B3LYP-D4/C-PCM gives the first intermediate in the aqueous cleavage of the B-O bond of B(OH)2-OSi(OH)3 (a cluster model of borosilicate glass) by OH⁻ (2 further explicit waters, etchant at 1 mol/L, associative path; at this point: adduct) a B-O bond distance (bond to the leaving group) of 1.431 angstrom.

ωB97X-D3(BJ) predicts that an intermediate of the gas-phase ligand exchange Ir(acac)3 + BH3 → IrH(acac)2 + BH2OC(CH3)(CHC(CH3)(O)) (singlet, with both the old and the new bonds; acac: acetylacetonate) has a boron–oxygen distance for the bond that the reaction forms of 1.49 angstrom and a Mayer bond order of the new B–O bond made by the reaction of 0.86.

ωB97X-D3(BJ) predicts that the gas-phase proton-transfer reaction BCl2OH + H2O → BCl(OH)2 + HCl has a new B–O bond length in the first product of 1.35 angstrom, a Mayer bond index for the B-O bond formed in the first product of 1.48, a partial atomic charge (Hirshfeld) on B in product 1 of 0.27 e, a d(H–Cl) of the new bond in the second product of 1.28 angstrom and a H–Cl Mayer bond order in the second product (new bond) of 0.99.

B3LYP-D4/C-PCM gives the second transition state in the aqueous cleavage of the B-O bond of B(OH)2-OSi(OH)3 (a cluster model of borosilicate glass) by F⁻ (2 further explicit waters, etchant at 1 mol/L, associative path; at this point: B-O breaks) a B-O bond distance (bond to the leaving group) of 2.407 angstrom and a magnitude of the imaginary wavenumber of 115 cm-1.